Q: What does r2SCAN+rVV10 give for one Co adatom at the triangular-microfaceted B step of the Mg(0001) surface (remark: the adatom is metastable, as it's lower once it enters or rearranges the surface)?
A: The energy at the step's foot relative to the terrace is -0.846 eV.

Task: estimate the GGA-PBEsol result for a lone Ni adatom at a square-microfaceted A step on Pd(111).
Answer: energy at the step's foot relative to the terrace -0.926 eV

Q: What does GGA-PBEsol give for a lone Rh adatom at a square-microfaceted A step on Hf(0001)?
A: The energy at the step's foot relative to the terrace is -0.775 eV.

Task: estimate the GGA-PBEsol result for a lone Ti adatom at a square-microfaceted A step on Re(0001).
Answer: energy at the step's foot relative to the terrace -1.054 eV

Task: estimate the RPBE result for one Ni adatom at the triangular-microfaceted B step of the Al(111) surface (remark: the adatom is metastable, as it's lower once it enters or rearranges the surface).
Answer: energy at the step's foot relative to the terrace -0.888 eV

Task: estimate the RPBE result for a single Zn adatom at a B step (with a triangular microfacet) of Ir(111).
Answer: energy at the step's foot relative to the terrace -0.554 eV

Task: estimate the r2SCAN+rVV10 result for Ag/Nb(110), single adatom at a close-packed step (remark: the program warned about an electronic state; the slab's magnetism may be an artefact).
Answer: energy at the step's foot relative to the terrace -0.364 eV

Task: estimate the GGA-PBEsol result for a single Ti adatom at a close-packed step of W(110).
Answer: energy at the step's foot relative to the terrace -0.755 eV

Q: What does GGA-PBEsol give for Mg/Rh(100), single adatom at a close-packed step?
A: The energy at the step's foot relative to the terrace is -0.432 eV.

Q: What does r2SCAN+rVV10 give for one Mo adatom at the triangular-microfaceted B step of the Zr(0001) surface (remark: the adatom is metastable, as it's lower once it enters or rearranges the surface; the slab's magnetism may be an artefact)?
A: The energy at the step's foot relative to the terrace is -1.339 eV.

Task: estimate the RPBE result for a lone Sb adatom at a square-microfaceted A step on Au(111).
Answer: energy at the step's foot relative to the terrace -0.628 eV

Task: estimate the GGA-PBEsol result for Ni/Cu(100), single adatom at a close-packed step.
Answer: energy at the step's foot relative to the terrace -0.531 eV